Calculations on the reaction 2 Mo(C6H6)2(g) + 1/2 (CH3)2NNH2(g) → Mo2N(s) + 4 C6H6(g) + CH4(g) with rev-vdW-DF2 (remark: this method missed its lab check, putting depositions too far uphill) yield an electronic reaction energy of -4.94 eV, a reaction free energy with each gas at 1 bar (200 °C) of -6.89 eV, a reaction free energy with each gas at 1 bar (300 °C) of -7.27 eV and a reaction free energy with each gas at 1 bar (400 °C) of -7.65 eV. With RPBE//rev-vdW-DF2, we obtain for the reaction 1/2 [CoCl2]2(g) + 1/3 B2H6(g) → Co(s) + 2/3 BCl3(g) + H2(g) (remark: this method missed its lab check, putting depositions too far uphill) an electronic reaction energy of -1.18 eV, a reaction free energy with each gas at 1 bar (200 °C) of -1.58 eV, a reaction free energy with each gas at 1 bar (300 °C) of -1.64 eV and a reaction free energy with each gas at 1 bar (400 °C) of -1.70 eV. With rev-vdW-DF2, we obtain for the reaction Co(acac)3(g) + 4 SiH3Cl(g) → CoSi2(s) + 3 CH3CCH(g) + 2 SiCl2(g) + 6 CO(g) + 21/2 H2(g) (acac: acetylacetonate) (remark: this method missed its lab check, putting depositions too far uphill) an electronic reaction energy of 15.88 eV, a reaction free energy with each gas at 1 bar (200 °C) of 2.61 eV, a reaction free energy with each gas at 1 bar (300 °C) of 0.25 eV and a reaction free energy with each gas at 1 bar (400 °C) of -2.11 eV. With optB88-vdW//rev-vdW-DF2, we obtain for the reaction MoBr4(g) + 12 SiH2Cl2(g) → MoSi2(s) + 8 SiHCl3(g) + 2 SiBr2(g) + 8 H2(g) (remark: this method missed its lab check, putting depositions too far uphill) an electronic reaction energy of -0.97 eV, a reaction free energy with each gas at 1 bar (200 °C) of -3.48 eV, a reaction free energy with each gas at 1 bar (300 °C) of -3.93 eV and a reaction free energy with each gas at 1 bar (400 °C) of -4.38 eV. Calculations on the reaction HfI4(g) + 2 SiH3N(CH3)2(g) → HfSi2(s) + 2 CH3NCH2(g) + 4 H2(g) + 4 I(g) with optB88-vdW//rev-vdW-DF2 (remark: this method missed its lab check, putting depositions too far uphill) yield an electronic reaction energy of 10.68 eV, a reaction free energy with each gas at 1 bar (200 °C) of 6.54 eV, a reaction free energy with each gas at 1 bar (300 °C) of 5.78 eV and a reaction free energy with each gas at 1 bar (400 °C) of 5.00 eV. Calculations on the reaction Ni(Me-amd)2(g) → Ni(s) + 2 C2H4(g) + 4 HCN(g) + 3 H2(g) (Me-amd: N,N'-dimethylacetamidinate) with rev-vdW-DF2 (remark: this method missed its lab check, putting depositions too far uphill) yield an electronic reaction energy of 7.11 eV, a reaction free energy with each gas at 1 bar (200 °C) of 0.54 eV, a reaction free energy with each gas at 1 bar (300 °C) of -0.61 eV and a reaction free energy with each gas at 1 bar (400 °C) of -1.75 eV. Calculations on the reaction Ru(C6H6)(chd)(g) + 3/2 HCHO(g) → Ru(s) + C6H6(g) + 3 C2H2(g) + 3/2 CO(g) + 5/2 H2(g) (chd: 1,3-cyclohexadiene) with RPBE//rev-vdW-DF2 (remark: this method missed its lab check, putting depositions too far uphill) yield an electronic reaction energy of 5.80 eV, a reaction free energy with each gas at 1 bar (200 °C) of 1.10 eV, a reaction free energy with each gas at 1 bar (300 °C) of 0.28 eV and a reaction free energy with each gas at 1 bar (400 °C) of -0.55 eV. With RPBE//rev-vdW-DF2, we obtain for the reaction 5 Ti(CH3)2Cp2(g) + 9 SiH2I2(g) → Ti5Si3(s) + 10 CpH(g) + 6 SiHI3(g) + 5 C2H4(g) + 6 H2(g) (remark: this method missed its lab check, putting depositions too far uphill) an electronic reaction energy of 4.66 eV, a reaction free energy with each gas at 1 bar (200 °C) of -4.63 eV, a reaction free energy with each gas at 1 bar (300 °C) of -6.41 eV and a reaction free energy with each gas at 1 bar (400 °C) of -8.16 eV. With optB88-vdW//rev-vdW-DF2, we obtain for the reaction 2 Ni(CH2CHCH2)2(g) + 13/2 [AlH(CH3)2]2(g) → Ni2Al3(s) + 4 Al(CH2CHCH2)(CH3)2(g) + 6 Al(CH3)3(g) + 13/2 H2(g) (remark: this method missed its lab check, putting depositions too far uphill) an electronic reaction energy of 0.02 eV, a reaction free energy with each gas at 1 bar (200 °C) of -5.78 eV, a reaction free energy with each gas at 1 bar (300 °C) of -6.90 eV and a reaction free energy with each gas at 1 bar (400 °C) of -8.03 eV. With r2SCAN+rVV10//rev-vdW-DF2, we obtain for the reaction ScCp3(g) + 63/5 Al(CH3)2Cl(g) → Al3Sc(s) + 33/10 AlCp(g) + 63/10 Al(CH3)Cl2(g) + 3/2 H2(g) + 87/5 CH3(g) (remark: this method missed its lab check, putting depositions too far uphill) an electronic reaction energy of 35.17 eV, a reaction free energy with each gas at 1 bar (200 °C) of 24.29 eV, a reaction free energy with each gas at 1 bar (300 °C) of 22.42 eV and a reaction free energy with each gas at 1 bar (400 °C) of 20.57 eV. Calculations on the reaction Cu(acac)2(g) + 2/7 (CH3)3CNH2(g) → Cu(s) + 2 CH3CHO(g) + 16/7 CH3CCH(g) + 2/7 CO(g) + 2/7 NO(g) + 5/7 O2(g) (acac: acetylacetonate) with r2SCAN+rVV10//rev-vdW-DF2 (remark: this method missed its lab check, putting depositions too far uphill) yield an electronic reaction energy of 9.66 eV, a reaction free energy with each gas at 1 bar (200 °C) of 5.71 eV, a reaction free energy with each gas at 1 bar (300 °C) of 4.98 eV and a reaction free energy with each gas at 1 bar (400 °C) of 4.26 eV. Calculations on the reaction Ni(tmeda)Cl2(g) + 3/2 [Al(N(CH3)2)3]2(g) → NiAl(s) + 2 Al(N(CH3)2)2Cl(g) + tmeda(g) + 5 CH3NCH2(g) + 5/2 H2(g) (tmeda: tetramethylethylenediamine) with rev-vdW-DF2 (remark: this method missed its lab check, putting depositions too far uphill) yield an electronic reaction energy of 7.16 eV, a reaction free energy with each gas at 1 bar (200 °C) of -0.34 eV, a reaction free energy with each gas at 1 bar (300 °C) of -1.68 eV and a reaction free energy with each gas at 1 bar (400 °C) of -3.02 eV. Calculations on the reaction ZrCp2Cl2(g) + 17/2 SiH2Cl2(g) → ZrSi2(s) + 13/2 SiCl2(g) + 5 C2H4(g) + 1/2 H2(g) + 6 HCl(g) with r2SCAN+rVV10//rev-vdW-DF2 (remark: this method missed its lab check, putting depositions too far uphill) yield an electronic reaction energy of 17.74 eV, a reaction free energy with each gas at 1 bar (200 °C) of 11.47 eV, a reaction free energy with each gas at 1 bar (300 °C) of 10.17 eV and a reaction free energy with each gas at 1 bar (400 °C) of 8.88 eV. With RPBE//rev-vdW-DF2, we obtain for the reaction 2 Co(acac)2(g) + 7 Si2Cl6(g) → Co2Si(s) + 13 SiCl2(g) + 6 C2H2(g) + 8 CO(g) + 16 HCl(g) (acac: acetylacetonate) (remark: this method missed its lab check, putting depositions too far uphill) an electronic reaction energy of 48.67 eV, a reaction free energy with each gas at 1 bar (200 °C) of 19.50 eV, a reaction free energy with each gas at 1 bar (300 °C) of 14.19 eV and a reaction free energy with each gas at 1 bar (400 °C) of 8.90 eV. Calculations on the reaction Pt(MeCp)(CH3)3(g) + 9 H2O(g) → Pt(s) + 9 CO(g) + 17 H2(g) with rev-vdW-DF2 (remark: this method missed its lab check, putting depositions too far uphill) yield an electronic reaction energy of 14.98 eV, a reaction free energy with each gas at 1 bar (200 °C) of 1.78 eV, a reaction free energy with each gas at 1 bar (300 °C) of -0.24 eV and a reaction free energy with each gas at 1 bar (400 °C) of -2.29 eV. With RPBE//rev-vdW-DF2, we obtain for the reaction WBr5(g) + 5/3 (CH3)2NNH2(g) → W(s) + 5/3 CH3NCH2(g) + 5/6 N2(g) + 5 HBr(g) (remark: this method missed its lab check, putting depositions too far uphill) an electronic reaction energy of 1.11 eV, a reaction free energy with each gas at 1 bar (200 °C) of -2.90 eV, a reaction free energy with each gas at 1 bar (300 °C) of -3.58 eV and a reaction free energy with each gas at 1 bar (400 °C) of -4.26 eV.